First-principles data

According to HSE06 on r²SCAN geometries, a Zn atom (bonded to 4 O; 3.36 Å from the defect) at interstitial H (charge -1; as a hydroxyl; nearest metals Zn at 2.5 Å, In at 2.7 Å, Ga at 2.9 Å, In at 3.0 Å and In at 3.0 Å) in amorphous InGaZnO4 quenched at 270 K/ps (remark: such values missed their lab check; a learned potential made the glass; it may ionize in a larger cell; metals trap two of the electrons, and in HSE06 such forms are almost never as stable as charge +1) has a quadrupole coupling C_Q of ⁶⁷Zn of 18.0 MHz.